DFT results

crystal, symmetry, system, functional, result
CaScTaAu2, I-4m2, -, rSCAN, DOS within ~0.2 eV of E_F 1.052 states/eV per atom
GeSiSn, "C2/m, monoclinic", -0.8% biaxial strain parallel to (100), BEEF-vdW, DOS within ~0.2 eV of E_F 0.028 states/eV per atom; ΔE vs. the undeformed cell 1.441 meV/atom; average in-plane stress (σ_xx + σ_yy)/2 (tensile > 0) -1.017 GPa